DFT results

Formula; Symmetry; Case; Functional; Remark; Result
NiCaRb2F6; Fm-3m, #225; Ca_Rb (q = 0) defect, calculated in a cell of 30 atoms; PBE0; -; "calculated maximum gap around the Fermi energy 2.977 eV; calculated gap between the highest occupied and lowest unoccupied levels 0.391 eV; net μ_spin per cell 5 μ_B; maximum atom-resolved spin moment 1.806 μ_B"
Sb2OS2 (antimony oxysulfide); Cmc21, #36; (110) facet, 7.4 Å thick film; vdW-DF-cx; doubtful: it includes the strain energy of another functional's geometry; surface formation energy 0.6 J/m2
Ca2AgZn4Ge3; P-4m2; neutral Zn-on-Ca antisite, 30-atom cell, from the pure elements; LDA; doubtful: it includes the strain energy of another functional's geometry; E_form 3.0 eV
MoTiS2Se2; P3m1, #156; Cl_S defect (next to 3 Ti), 1 out of 8; rVV10; -; ΔE_sub -0.6 eV
ordered Ga0.5Al0.5P0.75As0.25; Cmm2, #35; P_As (q = 0) defect, relative to the pure elements, supercell of 32 atoms; MACE-MPA-0 (machine-learned potential); -; E_form -0.3 eV
Sc3In2Se6; C2/m; -; SevenNet-0 (machine-learned potential); -; formation energy -1.3 eV/atom
Ge9C; Imm2, #44; (100) facet, 7.7 Å thick film; HSE06; -; calculated bandgap energy 0.4 eV
Co2TiSe3; P21/m, #11; two-dimensional crystal, number of layers: 1; r2SCAN+rVV10; doubtful; DOS within ~0.2 eV of EF 0.339 states/eV per atom